Formula & Space group & System & Theory & Remark & Result \\
\hline
gaseous CH3CCl3⁺ & - & doublet, in loosely held pieces, cation of: 1,1,1-trichloroethane & ωB97X-D3(BJ) & - & lowest Cl Hirshfeld atomic charge 0.07 e; highest Hirshfeld charge on any Cl atom 0.27 e; lowest Hirshfeld spin population (N$_α$ − N$_β$) on one Cl atom 0.00; highest chlorine atomic spin population (Hirshfeld) 1 \\
CO(ads) on tetragonal MoSi$_2$(112), Si termination & - & lateral cell area: 1.24 nm² & RPBE//rev-vdW-DF2 & not checked against measurements & average adsorption energy per adsorbate at a coverage of 0.8 nm⁻² (negative if bound) -0.33 eV \\
Ag (metallic silver) & #225 & substitutional In-Pd pair (both on Ag sites), supercell, N$_{sites}$ = 108 & RPBE on rescaled r²SCAN geometries & not checked against measurements; only an order of magnitude, with no vibrational entropy & log₁₀ K$_{pair}$ at 100 °C (dilute-limit equilibrium ratio of pair concentration to the product of isolated-solute concentrations, all per host atom) 2.3; log₁₀ K$_{pair}$ at 400 °C (dilute-limit equilibrium ratio of pair concentration to the product of isolated-solute concentrations, all per host atom) 1.8 \\
amorphous gallium-zinc oxide (2:1 Ga:Zn) & - & O atom (bonded to 3 Ga at 1.86 to 1.91 Å) (the lower in coupling of 2 such), non-defective cell, melt-quench realization 2 & LAK on r²SCAN geometries & such values missed their lab check; a learned potential made the glass & ¹⁷O QCC (C_Q) 4.81 MHz \\
SiC & P63mc & Al on Si's site at the Si core of the basal 30° Shockley partial, 4H polytype, Burgers vector 1/3⟨1-100⟩, line along ⟨11-20⟩, glide plane (0001), core structure: glide set, with its core atoms paired along the line, one defect per 12.3 Å of line & r²SCAN & not checked against measurements & ε(+1/-1) − E$_{VBM}$,bulk at the core 0.97 eV \\
wurtzite Al$_{0.75}$Sc$_{0.25}$N alloyed with Gd at 4.17% of the cation sites & - & cell and ions relaxed to zero stress, single Al$_{34}$Sc$_{12}$Gd$_2$N$_{48}$ SQS cell & r²SCAN+rVV10 & - & effective coordination of Al atoms 4.0; mean interatomic distance from Al to its bonded neighbors 1.905 Å; effective coordination of Sc atoms 4.0; mean interatomic distance from Sc to its bonded neighbors 2.081 Å; effective coordination of Gd atoms 4.0; mean interatomic distance from Gd to its bonded neighbors 2.228 Å \\
amorphous InGaZnO4 (cooled at 270 K/ps) & - & Ga atom (bonded to 4 O; 3.38 Å from the defect) at an O vacancy holding one H (charge -1; as H on metal; the missing O was bonded to 1 In and 2 Ga; nearest metals Ga at 1.7 Å, Ga at 1.8 Å, In at 2.5 Å, Ga at 3.4 Å and Zn at 3.4 Å) & LAK on r²SCAN geometries & such values missed their lab check; a learned potential made the glass; metals trap two of the electrons, and in HSE06 such forms are almost never as stable as charge +1; includes a lasting rearrangement of the glass & nuclear quadrupole coupling constant C_Q of ⁷¹Ga 12.8 MHz \\
gas-phase dissociative ionization e⁻ + Ga(dmae) → Ga⁺ + dmae + 2 e⁻ & - & dmae: 2-dimethylaminoethoxo & B2GP-PLYP-D3(BJ)//ωB97X-D3(BJ) & not checked against measurements & 0 K thermochemical limit for the reaction 10.57 eV \\
the aqueous cleavage of the Si-N bond of Si(NH2)3-N(SiH3)2 (a cluster model of silicon nitride) by water (helped by NH4⁺) & - & 3 further explicit waters, etchant at 1 mol/L, an alternative to the lowest path found, associative path & PBE0-D3(BJ)/SMD//B3LYP-D4 & this method missed its lab check; ωB97M-V's Si-N barriers are far below those from measured etch rates & largest free energy barrier at 25 °C measured from the reactants or any preceding minimum 84.4 kJ mol⁻¹ \\
zinc-blende gallium monophosphide & #216 & $\mathrm{Ru_{Ga}}$ & r²SCAN with HSE06 band edges & - & maximum stable charge state 1 e \\
neutral Al atom interacting with a neutral Au atom in vacuum & - & pair potential normalized to the Coulomb repulsion of the bare nuclei, lowest electronic state obtained & scalar-relativistic r²SCAN & not checked against measurements & screening function at r = 0.6 Å 0.0338; screening function at r = 0.7 Å 0.0234; screening function at r = 0.8 Å 0.0166; screening function at r = 0.9 Å 0.0118; screening function at r = 1 Å 0.00829; screening function at r = 1.1 Å 0.00574 \\
ion-pair production in the gas phase (e + YCl$_2$I → YClI⁺ + Cl⁻ + e) & - & - & r²SCAN-D4//ωB97X-D3(BJ) & not checked against measurements & 0 K thermochemical limit for the reaction 8.23 eV \\